First-principles data

Crystal; Space group; System; Method; Result
Fe2Pt3Pd2; #12; -; GGA-PBEsol; "D(E) averaged from about 0.2 eV below to about 0.2 eV above E_F 1.016 states/eV per atom; degree of spin polarisation around E_F -26.93 %; maximum local spin moment 3.037 Bohr magnetons"
SrMoFeP2; #119; spin-parallel state; HSE06 hybrid DFT; "D(E) averaged from about 0.4 eV below to about 0.4 eV above E_F 0.279 states/eV per atom; degree of spin polarisation around E_F 5.04 %; maximum local spin moment 2.679 Bohr magnetons"